{"compound": "layered hexagonal GaN doped with 33.3 cat% Gd, held flat", "system": "on a wurtzite-phase (0001) template at -1% epitaxial strain, single quasirandom Ga₃₂Gd₁₆N₄₈ supercell", "method": "HSE06 on r2SCAN+rVV10 geometries", "remark": "not checked against measurements", "relative energy with respect to the wurtzite film [meV per formula unit]": 380.7}
{"compound": "layered hexagonal GaN doped with 33.3 cat% Lu, held flat", "system": "on a wurtzite-phase (0001) template at -2% epitaxial strain, single quasirandom Ga₃₂Lu₁₆N₄₈ supercell", "method": "HSE06 on r2SCAN+rVV10 geometries", "remark": "not checked against measurements", "relative energy with respect to the wurtzite film [meV per formula unit]": 444.3}
{"compound": "(Zn, Hf) co-doped layered hexagonal AlN with 16.7% Zn and 16.7% Hf on the cation sites, layers held flat", "system": "on a wurtzite-phase (0001) template at +1% epitaxial strain, single quasirandom Al₃₂Zn₈Hf₈N₄₈ supercell", "method": "r2SCAN", "remark": "not checked against measurements", "relative energy with respect to the wurtzite film [meV per formula unit]": 261.7}
{"compound": "vacancy-compensated Hf-doped AlN in the layered hexagonal phase, kept flat, with 6.25% Hf and 2.08% vacancies per cation site", "system": "on a wurtzite-phase (0001) template at +3% epitaxial strain, single quasirandom Al₄₄Hf₃N₄₈ supercell", "method": "r2SCAN", "remark": "not checked against measurements", "relative energy with respect to the wurtzite film [meV per formula unit]": 171.6}
{"compound": "(Zn, Ti) co-doped layered hexagonal AlN with 8.33% Zn and 8.33% Ti on the cation sites, layers held flat", "system": "on a wurtzite-phase (0001) template at 0% epitaxial strain, single quasirandom Al₄₀Zn₄Ti₄N₄₈ supercell", "method": "HSE06 on r2SCAN+rVV10 geometries", "remark": "not checked against measurements", "relative energy with respect to the wurtzite film [meV per formula unit]": 353.8}
{"compound": "(Zn, Zr) co-doped layered hexagonal AlN with 16.7% Zn and 16.7% Zr on the cation sites, layers held flat", "system": "on a wurtzite-phase (0001) template at +1% epitaxial strain, single quasirandom Al₃₂Zn₈Zr₈N₄₈ supercell", "method": "r2SCAN", "remark": "not checked against measurements", "relative energy with respect to the wurtzite film [meV per formula unit]": 259.6}
{"compound": "layered hexagonal (held flat) ZnO with Be on 8.33% of the cation sites", "system": "clamped to the wurtzite phase's (0001) plane at +1% biaxial strain, one quasi-random Zn44Be4O48 cell", "method": "r2SCAN", "remark": "not checked against measurements", "relative energy with respect to the wurtzite film [meV per formula unit]": 199.4}
{"compound": "(Mg, Ti) co-doped layered hexagonal AlN with 8.33% Mg and 8.33% Ti on the cation sites, layers held flat", "system": "on a wurtzite-phase (0001) template at -1% epitaxial strain, single quasirandom Al₄₀Mg₄Ti₄N₄₈ supercell", "method": "PBEsol", "remark": "not checked against measurements", "relative energy with respect to the wurtzite film [meV per formula unit]": 357.1}
{"compound": "(Ca, Ti) co-doped layered hexagonal AlN with 16.7% Ca and 16.7% Ti on the cation sites, layers held flat", "system": "on a wurtzite-phase (0001) template at +1% epitaxial strain, single quasirandom Al₃₂Ca₈Ti₈N₄₈ supercell", "method": "LDA", "remark": "not checked against measurements", "relative energy with respect to the wurtzite film [meV per formula unit]": 222.0}
{"compound": "layered hexagonal (held flat) AlN with Ca on 16.7% of the cation sites and Zr on 16.7% of the cation sites", "system": "clamped to the wurtzite phase's (0001) plane at -1% biaxial strain, one quasi-random Al32Ca8Zr8N48 cell", "method": "LDA", "remark": "not checked against measurements", "relative energy with respect to the wurtzite film [meV per formula unit]": 320.9}
{"compound": "layered hexagonal (held flat) AlN with Zn on 16.7% of the cation sites and Si on 16.7% of the cation sites", "system": "clamped to the wurtzite phase's (0001) plane at 0% biaxial strain, one quasi-random Al32Zn8Si8N48 cell", "method": "LDA", "remark": "not checked against measurements", "relative energy with respect to the wurtzite film [meV per formula unit]": 484.0}
{"compound": "(Zn, Zr) co-doped layered hexagonal AlN with 8.33% Zn and 8.33% Zr on the cation sites, layers held flat", "system": "on a wurtzite-phase (0001) template at +3% epitaxial strain, single quasirandom Al₄₀Zn₄Zr₄N₄₈ supercell", "method": "r2SCAN", "remark": "not checked against measurements", "relative energy with respect to the wurtzite film [meV per formula unit]": 179.8}
{"compound": "layered hexagonal (held flat) GaN with Zn on 8.33% of the cation sites and Hf on 8.33% of the cation sites", "system": "clamped to the wurtzite phase's (0001) plane at 0% biaxial strain, one quasi-random Ga40Zn4Hf4N48 cell", "method": "HSE06 on r2SCAN+rVV10 geometries", "remark": "not checked against measurements", "relative energy with respect to the wurtzite film [meV per formula unit]": 455.0}
{"compound": "layered hexagonal AlN doped with 8.33 cat% Y, held flat", "system": "on a wurtzite-phase (0001) template at 0% epitaxial strain, single quasirandom Al₄₄Y₄N₄₈ supercell", "method": "r2SCAN+rVV10", "remark": "not checked against measurements", "relative energy with respect to the wurtzite film [meV per formula unit]": 408.0}
{"compound": "(Mg, Hf) co-doped layered hexagonal GaN with 16.7% Mg and 16.7% Hf on the cation sites, layers held flat", "system": "on a wurtzite-phase (0001) template at 0% epitaxial strain, single quasirandom Ga₃₂Mg₈Hf₈N₄₈ supercell", "method": "HSE06 on r2SCAN+rVV10 geometries", "remark": "not checked against measurements", "relative energy with respect to the wurtzite film [meV per formula unit]": 352.9}
{"compound": "layered hexagonal ZnO doped with 25 cat% Ca, held flat", "system": "on a wurtzite-phase (0001) template at +2% epitaxial strain, single quasirandom Zn₃₆Ca₁₂O₄₈ supercell", "method": "r2SCAN+rVV10", "remark": "not checked against measurements", "relative energy with respect to the wurtzite film [meV per formula unit]": 90.6}
{"compound": "(Mg, Si) co-doped layered hexagonal AlN with 16.7% Mg and 16.7% Si on the cation sites, layers held flat", "system": "on a wurtzite-phase (0001) template at +1% epitaxial strain, single quasirandom Al₃₂Mg₈Si₈N₄₈ supercell", "method": "r2SCAN", "remark": "not checked against measurements", "relative energy with respect to the wurtzite film [meV per formula unit]": 371.8}
{"compound": "layered hexagonal (held flat) AlN with Y on 33.3% of the cation sites", "system": "clamped to the wurtzite phase's (0001) plane at +2% biaxial strain, one quasi-random Al32Y16N48 cell", "method": "PBEsol", "remark": "not checked against measurements", "relative energy with respect to the wurtzite film [meV per formula unit]": 197.9}
{"compound": "(Ca, Si) co-doped layered hexagonal AlN with 16.7% Ca and 16.7% Si on the cation sites, layers held flat", "system": "on a wurtzite-phase (0001) template at +2% epitaxial strain, single quasirandom Al₃₂Ca₈Si₈N₄₈ supercell", "method": "r2SCAN+rVV10", "remark": "not checked against measurements", "relative energy with respect to the wurtzite film [meV per formula unit]": 367.9}